{"compound": "cubic LiTcF6", "space_group": "Fm-3m, No. 225", "system": "neutral fluorine-site vacancy, 32-atom supercell, referenced to the pure elements", "method": "OFR2", "remark": "doubtful: it includes the strain energy of another functional's geometry", "energy of formation [eV]": 3.93}
{"compound": "tetragonal MoIr4Rh2Ga", "space_group": "P4/mmm, No. 123", "method": "HSE06", "elastic constant C33 [GPa]": 514.9, "elastic constant C44 [GPa]": 242.5, "maximum zone-centre phonon frequency ω_max of the modelled cell [cm^-1]": 223.7, "E_mix (ref. MoRh6Ga and MoIr6Ga, both P4/mmm) [meV/atom]": -11.23, "VRH Poisson's ratio": 0.258, "longitudinal sound velocity vl (polycrystalline) [km s⁻¹]": 5.799}
{"compound": "EuRu2P2", "space_group": "I4/mmm", "system": "neutral P-on-Ru antisite, 25-atom cell", "method": "r2SCAN", "mean density of states in a window of roughly ±0.4 eV centred on EF [states/eV per atom]": 0.966, "spin polarisation near the Fermi level [%]": 61.80, "cell spin magnetic moment [μ_B]": 34.04, "largest local spin magnetic moment μ_spin [μ_B]": 6.411}
{"compound": "Mg3Ru2PtSn3", "space_group": "P-62m", "method": "SevenNet-0 (machine-learned potential)", "elastic constant C44 [GPa]": 30.44, "VRH Poisson's ratio": 0.352, "longitudinal sound velocity vl (polycrystalline) [km s⁻¹]": 4.125, "isotropic aggregate VS [km s⁻¹]": 1.971, "Debye temperature derived from elastic moduli [K]": 251.7}
{"compound": "monoclinic Pt6Ni2Al (001) surface", "space_group": "C2/m, No. 12", "system": "7.7 Å slab", "method": "EAM (force field)", "specific surface energy [J m-2]": 2.80}
{"compound": "tetragonal Zr2Ti2PdAu", "space_group": "I-4m2, No. 119", "method": "PBEsol", "calculated VBM–CBM gap [eV]": 0.00}
{"compound": "rhombohedral LaAg2Zn", "space_group": "R-3m, No. 166", "system": "neutral zinc on the lanthanum site, 32-atom supercell, referenced to the pure elements", "method": "HSE06", "remark": "doubtful: it includes the strain energy of another functional's geometry", "energy of formation [eV]": 1.73}
{"compound": "M'-type dysprosium tantalate (010) surface", "system": "5.4 Å slab", "method": "r2SCAN", "remark": "not the ground state", "E_vac − E_CBM [eV]": 5.23}
{"compound": "cubic EuPtGe", "space_group": "P213, No. 198", "system": "lanthanum atom occupying a europium lattice site, substituted fraction x = 1/8", "method": "r2SCAN", "substitution energy E_sub [eV]": -0.36}
{"compound": "In5AlP6", "space_group": "C2", "system": "neutral In vacancy (site 2 of 3), 36-atom cell, from the pure elements", "method": "LDA", "remark": "doubtful: it includes the strain energy of another functional's geometry", "energy of formation [eV]": 4.64}
{"compound": "n = 2 Ruddlesden–Popper Sr3Ti2O7", "system": "indium atom occupying a titanium lattice site, substituted fraction x = 1/8", "method": "PBEsol", "remark": "doubtful: the moment doesn't fit the electron count, so bands are partly filled on this k-mesh", "cell spin magnetic moment [μ_B]": 0.773, "largest local spin magnetic moment μ_spin [μ_B]": 0.072}
{"compound": "tetragonal dititanium carbide", "space_group": "I41/amd, No. 141", "system": "silicon atom occupying a carbon lattice site, substituted fraction x = 1/8", "method": "HSE12s", "mean density of states in a window of roughly ±0.4 eV centred on EF [states/eV per atom]": 0.401}
{"compound": "La8Ge3AsTe4", "space_group": "R-3m", "system": "neutral Te vacancy (site 2 of 2), 32-atom cell", "method": "HSE06", "mean density of states in a window of roughly ±0.4 eV centred on EF [states/eV per atom]": 0.321}
{"compound": "tetragonal ordered Ga0.2Al0.8P0.4As0.6 (100) surface", "space_group": "I-4m2, No. 119", "system": "5.9 Å slab", "method": "HISS", "IP [eV]": 6.13}
{"compound": "triclinic bismuth tantalate", "space_group": "P-1, No. 2", "system": "iron atom occupying a tantalum lattice site (site 2 of 2), 25% Fe-doped", "method": "LAK", "cell spin magnetic moment [μ_B]": 5, "largest local spin magnetic moment μ_spin [μ_B]": 4.146}
{"compound": "orthorhombic CoNi11Zn4C2", "space_group": "Fmmm, No. 69", "method": "PBEsol", "volume per atom [Å³ per atom]": 10.5}